Computed values

gas-phase reaction Pb(NMe2)3 → Pb(NMe2)2 + NMe2 by PBE0-D3(BJ) → initial-state Pb-N bond length for the ligand that is lost 2.288 Å, Wiberg-Mayer bond order to the leaving group (total) 0.58, relaxed force constant of the dissociating bond 67 N/m, net charge on the dissociating ligand in the undissociated reactant from Bader analysis -0.26 e, electronic dissociation energy with fragments kept at their geometries in the reactant 103 kJ/mol